Computed values

Q: What does MS-B86bl give for a neutral Ga_Ca center (14-fold site) in Ca5Ga2Mg (Fmmm, #69) (32-atom cell)?
A: The density of states within about 0.4 eV of the Fermi level is 0.774 states/eV per atom.

Task: estimate the DFT (PBEsol) result for Cu2Ga3In3P4S4 (I222, #23).
Answer: energy of formation -0.4 eV/atom

Task: estimate the EAM (force field) result for the (110) Fe3Pd2Pt surface (Pmmm, #47) (6.5 Å film).
Answer: surface energy 1.8 J/m2

Task: estimate the DFT-LDA result for the (001) O3SrTc surface (C2/m, #12) (8.2 Å film).
Answer: ionization energy 4.3 eV

Q: What does DFT (PBEsol) give for a neutral Sc_Ag center in AgSc2Si2 (P4/mbm, #127) (30-atom cell, from the pure elements)?
A: The defect formation energy is -0.1 eV.

Q: What does r2SCAN+rVV10 give for I3Ni (R-3, #148)?
A: The net moment is 0.3 μB/atom.

Task: estimate the DFT-LDA result for the (010) Co3NiPd surface (Cmcm, #63) (11.2 Å film) (remark: doubtful: it includes the strain energy of another functional's geometry).
Answer: surface energy 2.3 J/m2

Task: estimate the HSE06 hybrid DFT result for the (10-10) CeInPt surface (P-62m, #189) (6.5 Å film) (remark: doubtful: it includes the strain energy of another functional's geometry).
Answer: surface energy 1.4 J/m2

Task: estimate the HSE06 hybrid DFT result for the (11-20) As2Ca2Ra surface (P-3m1, #164) (4.9 Å film).
Answer: electron affinity 2.2 eV

Q: What does DFT (PBEsol) give for a (111) film of Mn3Sb (about 9 Å thick, with Rh for the outermost Mn)?
A: The work function is 4.5 eV.

Task: estimate the r2SCAN+D3(BJ) result for an As_Se center (site 3 of 10) in a sheet of Hf2PtSe10Sn2 (5% As) (remark: doubtful).
Answer: net spin moment of the cell 1 μB

Task: estimate the HSE06 hybrid DFT result for a sheet of HfS2.
Answer: calculated widest gap near the Fermi level 2.185 eV and calculated gap between filled and empty levels 2.185 eV

Task: estimate the SevenNet-l3i5 (machine-learned potential) result for the (11-20) AuBa2N surface (R3m, #160) (7.9 Å film).
Answer: surface energy 0.3 J/m2

Q: What does DFT-LDA give for Cd2Te3Zn (P1, #1)?
A: The calculated widest gap near the Fermi level is 0.654 eV and the calculated gap between filled and empty levels is 0.654 eV.

Task: estimate the r2SCAN meta-GGA result for a Li_Ga center (5-fold site) in BaGa3Pt (C2/c, #15) (1 in 18).
Answer: substitution energy 0.8 eV

Q: What does DFT (PBEsol) give for a N_Cl center (site 2 of 4) in CCl8Sc5 (C2/m, #12) (1 in 16)?
A: The density of states within about 0.4 eV of the Fermi level is 0.360 states/eV per atom.

Q: What does optB86b-vdW give for As5Sc4Ti (I4/m, #87)?
A: The density of states within about 0.4 eV of the Fermi level is 0.367 states/eV per atom.

Task: estimate the HSEsol result for the (001) surface of CaNiIn2 (Cmcm) (7.5 Å film) (remark: doubtful: it includes the strain energy of another functional's geometry).
Answer: surface energy 1.3 J/m2

Task: estimate the HSE06 hybrid DFT result for the (11-20) KSbSr surface (P63/mmc, #194) (11.5 Å film).
Answer: electron affinity 2.4 eV

Q: What does HSE06 hybrid DFT give for an I_S center in stannite-type CdCu2S4Sn (1 in 16)?
A: The substitution energy is 1.6 eV.

Q: What does r2SCAN+D3(BJ)-ATM give for BaO8RuV2 (P-3m1, #164) (remark: doubtful: it includes the strain energy of another functional's geometry)?
A: The energy of formation is -2.4 eV/atom.

Task: estimate the r2SCAN meta-GGA result for the (010) Se4V3 surface (C2/m, #12) (6.7 Å film) (remark: not the ground state; doubtful).
Answer: electron affinity 5.0 eV

Q: What does DFT (PBEsol) give for the (10-10) Cu2Ti surface (P6/mmm, #191) (10.9 Å film)?
A: The density of states within about 0.2 eV of the Fermi level is 0.811 states/eV per atom.

Task: estimate the HSEsol result for a Sn_Ge center in yavapaiite-type GeO8P2Sr (C2/m, #12) (1 in 4).
Answer: calculated widest gap near the Fermi level 6.395 eV and calculated gap between filled and empty levels 6.395 eV